Ba3ZnP3 in Cmce (no spin) was studied in DFT-r2SCAN, where its volume equals 31 Å³ per atom.
Ni2Al6O11 in P-1 was studied in r2SCAN+U, where its modulus of rigidity equals 120.3 GPa and its Young's modulus equals 305 GPa.
U2CoIr3 in P6_3/mmc was studied in the learned potential PET-OMATPES, at its own relaxed structure and not DFT's, where its mean atomic volume of the MLFF-optimized structure equals 17.11 Å³ per atom, its ML-potential energy of formation for structures optimised with the same potential equals -0.581 eV/atom and its formation energy with respect to competing phases, with relaxations and energies from the same ML interatomic potential equals 12 meV/atom.
Within DFT-r2SCAN, the (110) surface of Na4SnO4 in P-421c is found to have a surface formation energy of 0.4 J/m^2.
Within DFT-r2SCAN, Y2ZnRuO6 in Ibca is found to have a maximum local magnetic moment of 1.17 μB, a saturation magnetization of 0.00 T and an E(lowest non-FM order) − E(FM) of -4 meV per magnetic atom.
Within r2SCAN+rVV10, Sc2SiTe5 in P4/mmm is found to have a net magnetization of 0.0 μ_B/atom.
Within DFT-r2SCAN, LaCd2 (10-11) in P6/mmm is found to have a surface formation energy of 0.8 J/m^2.
Within r2SCAN+rVV10, Cu2MnHfS4 in Pmn2_1 is found to have a maximum local magnetic moment of 4.02 μB, a saturation magnetization of 0.00 T and an E(lowest non-FM order) − E(FM) of -148.9 meV per magnetic atom.